Calculated properties

With PBE+D3(BJ), we obtain for S4 Ta1 W1 (space group P-6m2) ((0001) in-plane biaxial strain of -1.5%) an out-of-plane strain normal to (0001) of 0.348 %.